Simulation summary

| formula | symmetry | theory | remark | excess enthalpy over a mechanical mixture of F-43m CsRbPdCl$_{6}$ and F-43m CsRbPdBr$_{6}$ [meV/atom] |
|---|---|---|---|---|
| CsRbPdBr$_{3}$Cl$_{3}$ | C2 | SCAN | doubtful: it includes the strain energy of another functional's geometry | 3.550 |